Computed values

The (0001) surface of Tl5Nb3Se6 (P31m) was studied in r2SCAN+rVV10, where its surface energy equals 0.26 J/m². Within r2SCAN+rVV10, the (100) facet of ordered AlAs0.5P0.5 (Pna2_1) (against: water) is found to have a semilocal ionisation energy of 5.72 eV and a semilocal electron affinity of 3.56 eV. Within DFT-r2SCAN, Si41C39 (Cm) is found to have a density of 3.19 g/cm³, an energy above competing phases of 50 meV/atom and a cohesive energy of 6.35 eV/atom. The (110) facet of Ir7As5Te2Se9 (P1) was studied in r2SCAN+rVV10 (remark: may be polar), where its surface energy equals 1.25 J/m². Zr3TaC4 (Pm-3m) was studied in DFT (LDA), where its bulk modulus equals 275 GPa. Mn4FeGe3 (P-31m) was studied in DFT-r2SCAN, where its bulk modulus equals 108 GPa. SrCuSbSeS2 (Pmn2_1) was studied in r2SCAN+rVV10, where its bulk modulus equals 35 GPa. Within DFT-r2SCAN, CoNi2Zn (P4/mmm) is found to have a formation energy of -0.10 eV per atom. Within DFT-HSE06, Mg7Co2O9 (Fm-3m) (remark: the magnetic order is undecided) is found to have a net magnetic moment of 0.00 μB per atom. Within DFT-r2SCAN, MnCoPtAl (P4/nmm) is found to have a volume of 13.1 Å³ per atom. Within DFT-r2SCAN, the (211) facet of TiPt8 (I4/mmm) is found to have a surface energy of 2.16 J/m². Within r2SCAN+rVV10, RbGaSe3 (C2/m) is found to have a net magnetic moment of 0.00 μB per atom. NaTl8YTe6 (I4/m) was studied in r2SCAN+rVV10, where its density equals 8.22 g/cm³, its energy above competing phases equals 8 meV/atom and its cohesive energy equals 3.10 eV/atom. HT-LiCoO2 was studied in DD-r2SCANH, where its excess of the least direct gap over the band gap by DD-r2SCANH equals 0.08 eV. Th3Pd20Ge6 (Fm-3m) was studied in DFT-PBEsol, where its density equals 11.33 g/cm³, its energy above competing phases equals 27 meV/atom and its states at Fermi level equals 0.28 per eV per atom. The (-111) facet of Sr32Ge8N31H (P1) was studied in DFT-r2SCAN, where its surface energy equals 0.71 J/m².